Computed values

wurtzite AlN, Ca at the Al position neighboring Ti at the Al position (Ca_Al–Ti_Al), charge -1, spin 1/2, about Cs symmetry, nucleus: Al with 4 N at 1.86 to 1.90 Å, 3.15 Å from the atom with the most spin, mean of 2 alike; HSE06; aluminum-27 nuclear quadrupole coupling eQV_zz/h: 2.33 MHz; asymmetry parameter η: 0.61; ∫(ρ↑ − ρ↓) dV over the atom's Voronoi cell: 0.005 electrons; net s-electron spin within the atom's projector augmented-wave sphere: 0.001 electrons; p-projected spin magnetization within the atom's PAW sphere: 0.002 electrons; d-orbital spin population in the atom's PAW sphere: 0.001 electrons
corundum (Al₂O₃), Co at an interstitial site (Coᵢ), charge +2, spin 3/2, about Ci symmetry, nucleus: Al with 6 O at 1.83 to 2.03 Å, 3.69 Å from the atom with the most spin, mean of 2 alike; PBEsol on HSE06 geometries; aluminum-27 nuclear quadrupole coupling eQV_zz/h: 2.56 MHz; ∫(ρ↑ − ρ↓) dV over the atom's Voronoi cell: 0.004 electrons